r²SCAN run on rock-salt TiN (#225) finished: bulk modulus K = 296 GPa [experiment: bulk modulus 277 GPa]
HISS run on BaSiF6 (#166), +3% uniaxial deformation along [0001], cell otherwise fixed finished: theoretical bandgap energy = 11.16 eV
SevenNet-0+D3(BJ) (machine-learned potential) run on W2ScCuO8 (#15) finished: maximum phonon frequency at Γ (simulation cell) = 803.5 cm^-1
SevenNet-0 (machine-learned potential) run on CoBiTe (Pmn21) (remark: doubtful: it relaxed to a cell whose proportions differ from the given one's by over 8%) finished: ΔH_f = -0.12 eV per atom
HSE run on Ga5P2AsBi2 (C2) finished: electron band mass = 0.03 m_0
MACE-MPA-0 (machine-learned potential) run on In2CdSc3La3Mg3 (#44) finished: bulk modulus K = 50 GPa
HSE run on HfZr2TiN4 (Pmm2) finished: theoretical bandgap energy = 0.00 eV
BEEF-vdW run on WSnS4 (#10) finished: lowest zone-center optical phonon frequency (negative if imaginary) = -52.14 cm^-1